{"compound": "4H-SiC", "space_group": "P63mc", "system": "interstitial H next to interstitial H, in its lowest form at each charge", "method": "HSE06", "remark": "the pair may not be bound; not checked against measurements", "relaxation volume (charge -2, Fermi level at the valence band top) [Å³]": 5.5, "relaxation volume (charge -2, Fermi level at the conduction band bottom) [Å³]": 4.8, "slope of the formation energy with tensile biaxial strain in the (001) plane (charge -2, Fermi level at the valence band top) [meV/%]": -51, "slope of the formation energy with tensile strain under uniaxial stress along [100] (charge -2, Fermi level at the valence band top, minimum over orientations) [meV/%]": -25, "slope of the formation energy with tensile strain under uniaxial stress along [100] (charge -2, Fermi level at the valence band top, maximum over orientations) [meV/%]": -15}
{"compound": "rhombohedral perovskite lanthanum aluminate", "system": "interstitial hydrogen atom next to the lanthanum vacancy, minimum-energy configuration at every charge state", "method": "DD-r²SCAN", "remark": "rough, as the host's stress is far from linear; not checked against measurements", "relaxation volume (charge -2, Fermi level at the valence band top) [Å³]": 0.8, "relaxation volume (charge -2, Fermi level at the conduction band bottom) [Å³]": 3.4, "slope of the formation energy with tensile biaxial strain in the (001) plane (charge -2, Fermi level at the valence band top) [meV/%]": 57, "slope of the formation energy with tensile strain under uniaxial stress along [100] (charge -2, Fermi level at the valence band top, minimum over orientations) [meV/%]": -51, "slope of the formation energy with tensile strain under uniaxial stress along [100] (charge -2, Fermi level at the valence band top, maximum over orientations) [meV/%]": 46}